{"compound": "Cs₂B₁₂H₁₂", "space_group": "Fm3̄, cubic", "method": "r2SCAN meta-GGA", "average self-force constant of Cs [N/m]": 26, "average self-force constant of B [N/m]": 443, "average self-force constant of H [N/m]": 149}
{"compound": "Cr₄OF₁₁", "space_group": "P1, triclinic", "method": "r2SCAN+U and HSE06", "piezoelectric stress coefficient e_33 maximized over crystal orientation [C m⁻²]": 0.08, "maximum longitudinal piezoelectric strain coefficient [pC/N]": 0.5, "maximum shear piezoelectric charge constant [pC/N]": 1.0, "magnitude of the piezoelectric charge constant under hydrostatic pressure [pC/N]": 0.7, "max. longitudinal piezo voltage constant g [mV m/N]": 10.7, "maximum piezoelectric coupling k² for the thickness mode [%]": 0.1}
{"compound": "LaYO₂(CN₂)", "space_group": "P3m1, trigonal", "system": "at 300 K", "method": "r2SCAN meta-GGA", "cutoff frequency for 50% of the phonon heat transport in 100 nm grains [1/cm]": 92, "cutoff frequency for 90% of the phonon heat transport in 100 nm grains [1/cm]": 169}
{"compound": "DyH3", "space_group": "P-3c1", "system": "holes", "method": "r2SCAN + SOC", "remark": "The undoped crystal's own electrons and holes change the coefficient by 10 μV/K or more up to 10¹⁹ per cm³ at 300 K, up to 10¹⁹ at 600 K and up to 10²⁰ at 900 K, and the second set's often at heavier doping and lower temperature too. Those values hang on the gap, and on giving electrons and holes the same relaxation time. r2SCAN can close a real gap. In the DFT code and without spin-orbit coupling, HSE06 gives these bands a gap of 0.22 eV", "peak τ-scaled power factor σS²/τ at 300 K [×10¹⁰ W/(m K² s)]": 2.0, "peak τ-scaled power factor σS²/τ at 600 K [×10¹⁰ W/(m K² s)]": 6.1, "peak τ-scaled power factor σS²/τ at 900 K [×10¹⁰ W/(m K² s)]": 11}